SCAN+rVV10 predicts that MgSc2Sn2 [P4/mbm] (remark: doubtful: it includes the strain energy of another functional's geometry) has an E<sub>f</sub> of -0.6 eV atom⁻¹.
MACE-MPA-0 (machine-learned potential) gives Hf4V3Fe3W2 [R-3m] an E<sub>f</sub> of -0.1 eV atom⁻¹.
PET-OMAD-S (machine-learned potential) gives monoclinic Sb<sub>4</sub>AsPTeS<sub>3</sub> [Cm, no. 8] (remark: doubtful: it includes the strain energy of another functional's geometry) an E<sub>f</sub> of -0.1 eV atom⁻¹.
BLYP gives orthorhombic LaNi<sub>2</sub>Zn<sub>5</sub> [Immm, no. 71] (remark: doubtful: it includes the strain energy of another functional's geometry) an E<sub>f</sub> of -0.3 eV atom⁻¹.
r2SCAN+rVV10 gives a 2D slab of monoclinic CrTe<sub>2</sub>I [C2/m, no. 12] (1-layer) (remark: doubtful: it includes the strain energy of another functional's geometry) an E<sub>f</sub> of -0.4 eV atom⁻¹.
PBEsol predicts that tetragonal ordered Hf<sub>0.2</sub>Zr<sub>0.8</sub>C [I4/mmm, no. 139] has an E<sub>f</sub> of -0.9 eV atom⁻¹.
HSE06 predicts that tetragonal TaRu<sub>3</sub>Al<sub>2</sub> [P4/mmm, no. 123] (remark: doubtful: it includes the strain energy of another functional's geometry) has an E<sub>f</sub> of -0.9 eV atom⁻¹.
OFR2 gives Ca2LaYIr2Zn2 [C2] (remark: doubtful: it includes the strain energy of another functional's geometry) an E<sub>f</sub> of -0.5 eV atom⁻¹.